Compound & Space group & System & observed & Method & Remark & Result \\
\hline
BiSbZr$_{6}$ & Pm$\bar{3}$ & - & - & r2SCAN-L & - & density of states within about 0.4 eV of the Fermi level 1.322 states/eV per atom \\
MgY3N & Pm-3m & neutral Mg vacancy, 40-atom cell & - & r2SCAN & - & density of states within about 0.4 eV of the Fermi level 0.755 states/eV per atom \\
SrTaNO2 & P4mm & neutral Ta vacancy, 30-atom cell & undoped SrTaNO2 (I4/mcm): optical gap = 2.1 eV (powder, diffuse reflectance onset) & HSE06 & - & calculated widest gap near the Fermi level 1.034 eV; calculated gap between filled and empty levels 1.010 eV; largest spin moment on one atom 2.442 μB \\
(10$\bar{1}$0)-oriented Ga$_{3}$Hf$_{3}$NiRh$_{2}$ surface & P$\bar{6}$2m & 6.1 Å film & - & r2SCAN & doubtful & density of states within about 0.2 eV of the Fermi level 0.836 states/eV per atom \\